{"formula": "Cs₂RbNbOF₅", "sg": "I4mm", "case": "+1% biaxial strain in the (100) plane", "xc": "TM", "density of states N(E) averaged over approximately EF ± 0.2 eV [states/eV per atom]": 0.549}
{"formula": "RuCu₂", "sg": "P3̄m1", "case": "on the lattice of NiCu2", "xc": "WC", "density of states N(E) averaged over approximately EF ± 0.2 eV [states/eV per atom]": 0.748, "⟨vF⟩ [10⁵ m/s]": 4.814}
{"formula": "Ru₂Ir₂Co", "sg": "R3m", "xc": "r2SCAN meta-GGA", "density of states N(E) averaged over approximately EF ± 0.2 eV [states/eV per atom]": 1.004, "spin polarization near EF [%]": -15.05, "maximum atom-resolved spin moment [Bohr magnetons]": 1.933}
{"formula": "HfFeNiSi₂", "sg": "Cccm", "xc": "DFT (PBEsol)", "density of states N(E) averaged over approximately EF ± 0.2 eV [states/eV per atom]": 0.548}
{"formula": "Fe₄PdAl₂", "sg": "R3̄m", "case": "at 2 GPa", "xc": "DFT (PBEsol)", "density of states N(E) averaged over approximately EF ± 0.2 eV [states/eV per atom]": 0.428, "spin polarization near EF [%]": 12.47, "maximum atom-resolved spin moment [Bohr magnetons]": 2.216}
{"formula": "aluminum diboride (AlB₂)", "sg": "P6/mmm", "case": "+3% uniaxial strain along [11-20]", "xc": "v2-sregTM", "density of states N(E) averaged over approximately EF ± 0.2 eV [states/eV per atom]": 0.123}
{"formula": "InGaNSb", "sg": "P3m1", "case": "on the lattice of InAlNSb", "xc": "DFT (PBEsol)", "remark": "doubtful: the k-mesh, or the interpolation on it, may be too coarse", "density of states N(E) averaged over approximately EF ± 0.2 eV [states/eV per atom]": 0.282}
{"formula": "GaSnBi₂", "sg": "Fm3̄m", "xc": "AM05", "density of states N(E) averaged over approximately EF ± 0.2 eV [states/eV per atom]": 0.616}
{"formula": "Hf6SnBi2", "sg": "P-62m", "case": "-3% uniaxial strain along [0001]", "xc": "r2SCAN+D3(BJ)", "density of states N(E) averaged over approximately EF ± 0.2 eV [states/eV per atom]": 0.510}
{"formula": "ordered InP₀.₂Sb₀.₈", "sg": "Cmmm", "case": "at 3 GPa", "xc": "r2SCAN meta-GGA", "density of states N(E) averaged over approximately EF ± 0.2 eV [states/eV per atom]": 0.433}
{"formula": "VZrS2Se2", "sg": "P-3m1", "case": "at 3 GPa", "xc": "revTPSS", "remark": "doubtful: the average over energy may be far from the value at the Fermi level itself, and can even change the other way", "density of states N(E) averaged over approximately EF ± 0.2 eV [states/eV per atom]": 0.330, "spin polarization near EF [%]": 50.81}
{"formula": "CoPt4", "sg": "I4/mmm", "case": "+1.6% biaxial strain in the (001) plane, other dimensions held", "xc": "DFT (PBEsol)", "density of states N(E) averaged over approximately EF ± 0.2 eV [states/eV per atom]": 1.442, "spin polarization near EF [%]": -12.23, "maximum atom-resolved spin moment [Bohr magnetons]": 1.969, "orbital magnetic moment of the most magnetic element [Bohr magnetons]": 0.066, "average in-plane stress (σxx + σyy)/2 (tensile > 0) [GPa]": 8.939}